AuCu4Sn (space group F-43m) by PET-MAD-S 1.6 (machine-learned potential) → formation enthalpy 0.04 eV/atom
CsRbThBaS4 (space group P2/m) by HSE06 → average Ba-site bond length (6 nearest neighbors) 3.138 angstrom
Ba3HfTi2O9 (space group P-3m1) by PBEsol (remark: without LO-TO splitting) → maximum zone-center phonon frequency (no LO-TO splitting) 777 cm^-1
Hf2ZrIr6Pt3 (space group C2/m), under biaxial strain of -1.5% in the (001) plane by HSE06 → electronic density of states near the Fermi level (within about 0.4 eV) 0.311 states/eV per atom, strain-induced change in total energy 14.93 meV/atom, average of the two in-plane principal stresses (tension taken as positive) -10.82 GPa
ErPtP (space group F-43m) by SOGGA11 → lowest zone-centre optic mode frequency (negative when imaginary) 115.7 cm^-1
C11b MoGe2 by PBEsol (remark: without LO-TO splitting) → maximum zone-center phonon frequency (no LO-TO splitting) 264 cm^-1
SrAgAsO4 (space group Cmcm) by N12 → hole effective mass mh* harmonically averaged over directions 1.561 m₀
CsZn2BO3Cl2 (space group R32), under biaxial strain of -1% in the (0001) plane by PBEsol (remark: without LO-TO splitting) → maximum zone-center phonon frequency (no LO-TO splitting) 1261 cm^-1